Q: What does HISS give for interstitial Si (Siᵢ) in beta-Si₃N₄ (net spin 1 μB at charge -1 and 0 μB at charge -2) (remark: this method missed its lab check)?
A: The (2-/-) charge transition level above the VBM is 5.36 eV and the (2-/-) charge transition level below the CBM is 1.26 eV.

Q: What does HISS give for Al on Si's site in α-quartz SiO2 (space group P3221) (net spin 1 μB at charge 0 and 0 μB at charge -1) (remark: this method missed its lab check)?
A: The (-/0) charge transition level above the VBM is 1.91 eV and the (-/0) charge transition level below the CBM is 7.06 eV.

Task: estimate the r²SCAN with HSE06 band edges result for S at the O position (S_{O}) in alpha-Al₂O₃ (remark: the host's gap may be too narrow).
Answer: (+/2+) charge transition level above the VBM 1.66 eV, (+/2+) charge transition level below the CBM 6.45 eV, (0/+) charge transition level above the VBM 1.99 eV and (0/+) charge transition level below the CBM 6.12 eV

Q: What does r²SCAN with HSE06 band edges + a hydrogenic model with r²SCAN's band mass give for Br at the O position (Br_{O}) in rhombohedral GaInZnO₄ (space group R3m) (on the 3a site with 1 Ga + 3 Zn neighbours at a mean 1.98 Å) (remark: the host's gap may be too narrow; this method missed its lab check)?
A: The (0/+) charge transition level above the VBM is 3.00 eV and the (0/+) charge transition level below the CBM is 0.03 eV.

Q: What does DFT-HSE06 give for N at the O position (N_{O}) in tetragonal TiBaO₃ (on the 2c site with 2 Ti neighbours at a mean 1.99 Å) (remark: the perfect host is probably unstable at 0 K; the host's gap is unsure; not checked against measurements)?
A: The (-/2+) charge transition level above the VBM is 1.56 eV and the (-/2+) charge transition level below the CBM is 1.81 eV.

Task: estimate the DFT-HSE06 result for Se vacancy filled by CN in a freestanding 2H-WSe₂ monolayer (remark: such values missed their lab check).
Answer: (0/+) charge transition level above the VBM 0.80 eV, (0/+) charge transition level below the CBM 1.28 eV, (+1/0) charge transition level relative to the vacuum level -4.68 eV, (-/0) charge transition level above the VBM 1.74 eV, (-/0) charge transition level below the CBM 0.33 eV and (0/-1) charge transition level relative to the vacuum level -3.73 eV

Q: What does DFT-HSE06 give for Sn at the C position (Sn_{C}) in beta-SiC?
A: The (+/2+) charge transition level above the VBM is 0.49 eV, the (+/2+) charge transition level below the CBM is 1.74 eV, the (0/+) charge transition level above the VBM is 0.93 eV and the (0/+) charge transition level below the CBM is 1.30 eV.

Task: estimate the dielectric-dependent range-separated hybrid r²SCAN result for S vacancy (V_S) in an unsupported GaS monolayer (remark: the defect holds the carrier little better than the perfect sheet does; such values missed their lab check).
Answer: (+/2+) charge transition level above the VBM 0.45 eV, (+/2+) charge transition level below the CBM 3.84 eV and (+2/+1) charge transition level relative to the vacuum level -6.89 eV

Q: What does DFT-HSE06 give for Ta_Hf point defect in suspended monolayer 1T-HfSe₂ (remark: such values missed their lab check)?
A: The (0/+) charge transition level above the VBM is 0.77 eV, the (0/+) charge transition level below the CBM is 0.59 eV, the (+1/0) charge transition level relative to the vacuum level is -5.37 eV, the (-/0) charge transition level above the VBM is 1.24 eV, the (-/0) charge transition level below the CBM is 0.12 eV and the (0/-1) charge transition level relative to the vacuum level is -4.90 eV.

Q: What does r²SCAN with HSE06 band edges give for Ru at the Al position (Ru_{Al}) in cubic AlP (remark: less sure for a partly filled d or f shell)?
A: The (0/+) charge transition level above the VBM is 1.26 eV, the (0/+) charge transition level below the CBM is 1.02 eV, the (-/0) charge transition level above the VBM is 1.93 eV and the (-/0) charge transition level below the CBM is 0.35 eV.

Q: What does r²SCAN with HSE06 band edges give for P at the F position (P_{F}) in fluorite CaF₂ (remark: the host's gap may be too narrow)?
A: The (+/2+) charge transition level above the VBM is 4.32 eV, the (+/2+) charge transition level below the CBM is 5.13 eV, the (0/+) charge transition level above the VBM is 5.28 eV, the (0/+) charge transition level below the CBM is 4.16 eV, the (-/0) charge transition level above the VBM is 5.83 eV and the (-/0) charge transition level below the CBM is 3.62 eV.

Q: What does r²SCAN+rVV10 with HSE06 band edges give for B at the W position (B_{W}) in tungstenite (WS₂) (space group P6₃/mmc) (remark: this method missed its lab check)?
A: The (-/0) charge transition level above the VBM is 0.45 eV, the (-/0) charge transition level below the CBM is 1.13 eV, the (2-/-) charge transition level above the VBM is 1.13 eV and the (2-/-) charge transition level below the CBM is 0.45 eV.

Task: estimate the DFT-HSE06 result for N on O's site in amorphous In-Zn oxide (In:Zn = 1:5) (at an O site originally bonded to Zn at 1.95 Å, Zn at 1.96 Å, Zn at 1.96 Å, Zn at 2.01 Å) (remark: a learned potential made the glass; not checked against measurements, and a related check on crystals missed; one site in one model).
Answer: (-/+) charge transition level above the VBM 1.36 eV

Task: estimate the r²SCAN+rVV10 + spin-orbit coupling result for the intralayer interstitial Mo_i in free-standing Janus 2H MoSSe monolayer (remark: the same atoms are lower as another defect; such values missed their lab check).
Answer: (+/2+) charge transition level above the VBM -0.77 eV, (+/2+) charge transition level below the CBM 2.37 eV, (+2/+1) charge transition level relative to the vacuum level -6.58 eV, (0/+) charge transition level above the VBM 0.12 eV, (0/+) charge transition level below the CBM 1.48 eV and (+1/0) charge transition level relative to the vacuum level -5.69 eV

Q: What does dielectric-dependent range-separated hybrid r²SCAN give for a free-standing 1T-PtSe₂ monolayer with one Pt atom replaced by vanadium (remark: such values missed their lab check)?
A: The (0/+) charge transition level above the VBM is 0.28 eV, the (0/+) charge transition level below the CBM is 2.19 eV, the (+1/0) charge transition level relative to the vacuum level is -6.16 eV, the (-/0) charge transition level above the VBM is 1.45 eV, the (-/0) charge transition level below the CBM is 1.02 eV and the (0/-1) charge transition level relative to the vacuum level is -4.99 eV.

Task: estimate the DD-r²SCAN result for Re on Ga's site in wurtzite GaN (space group P63mc) (net spin 0 μB at charge +4 and 1 μB at charge +3) (remark: an unsure charge correction).
Answer: (3+/4+) charge transition level above the VBM 0.36 eV and (3+/4+) charge transition level below the CBM 3.33 eV

Task: estimate the DD-RSH-CAM result for interstitial Zn in BN (space group F-43m) (remark: a lower state may be missing; the guest may have taken a host atom's site; this method missed its lab check).
Answer: (0/2+) charge transition level above the VBM 3.57 eV and (0/2+) charge transition level below the CBM 2.97 eV

Task: estimate the G0W0 from r²SCAN + r²SCAN relaxation energies result for a Ta interstitial (Taᵢ) in orthorhombic HfO₂ (space group Pca2₁) (remark: a lower state may be missing; spin-orbit coupling matters here, and is left out; less sure for a partly filled d or f shell; the host's gap may be too narrow; not converged with the cell's size; not checked against measurements).
Answer: (-/+) charge transition level above the VBM 5.21 eV

Q: What does r²SCAN+rVV10 + spin-orbit coupling give for interstitial In inside the layer of free-standing monolayer InSe (remark: the same atoms are lower as another defect; such values missed their lab check)?
A: The (0/+) charge transition level above the VBM is 1.28 eV, the (0/+) charge transition level below the CBM is 0.77 eV, the (+1/0) charge transition level relative to the vacuum level is -4.96 eV, the (-/0) charge transition level above the VBM is 1.78 eV, the (-/0) charge transition level below the CBM is 0.27 eV and the (0/-1) charge transition level relative to the vacuum level is -4.46 eV.

Q: What does r²SCAN with HSE06 band edges + a polaron self-interaction correction give for Al at the Pb position (Al_{Pb}) in tetragonal TiPbO₃ (remark: the host's gap is unsure; this method missed its lab check)?
A: The (0/+) charge transition level above the VBM is 2.88 eV and the (0/+) charge transition level below the CBM is 0.18 eV.

Q: What does DFT-r2SCAN give for a Pt interstitial (Ptᵢ) in Si (in its lowest form at each charge) (remark: one charge would lose its carrier to a band)?
A: The (0/+) charge transition level above the VBM is -0.11 eV, the pressure dependence of the (+1/0) level above EV, d(ET − EV)/dP is -6 meV/GPa and the d(EC − ET)/dp, +1/0 level is -12 meV/GPa.

Task: estimate the dielectric-dependent range-separated hybrid r²SCAN result for Mo-site Se in free-standing 2H-MoSe₂ single layer (remark: the defect holds the carrier little better than the perfect sheet does; an unsure charge correction; such values missed their lab check).
Answer: (2-/-) charge transition level above the VBM 2.62 eV, (2-/-) charge transition level below the CBM -0.18 eV and (-1/-2) charge transition level relative to the vacuum level -3.37 eV

Q: What does DFT-r2SCAN give for Al at the Zr position (Al_{Zr}) in baddeleyite (ZrO₂) (net spin 1 μB at charge 0 and 0 μB at charge -1) (remark: the same atoms are lower as another defect; this method missed its lab check)?
A: The (-/0) charge transition level above the VBM is 0.26 eV and the (-/0) charge transition level below the CBM is 3.89 eV.

Task: estimate the DD-RSH-CAM result for C at the F position (C_{F}) in trigonal YOF (remark: the host's gap may be too wide).
Answer: (+/3+) charge transition level above the VBM 4.70 eV, (+/3+) charge transition level below the CBM 3.82 eV, (-/+) charge transition level above the VBM 5.23 eV, (-/+) charge transition level below the CBM 3.29 eV, (2-/-) charge transition level above the VBM 5.79 eV and (2-/-) charge transition level below the CBM 2.73 eV